Computed values

Sn₇Ti₃O₂₀ (space group Cmmm)
functional: r²SCAN
ΔE_f: -2.28 eV atom⁻¹

BiLiI₄ (space group P2/m)
functional: r2SCAN+D4
density: 5.23 g/cm³
formation energy with respect to competing phases: 13 meV per atom

MgCdSb4 (space group C2221)
functional: HSE06
calculated E_g (direct): 0.55 eV

MgCaSe₂ (space group R3̄m)
functional: r2SCAN+rVV10
rigidity modulus: 39 GPa
Young's modulus of elasticity: 96 GPa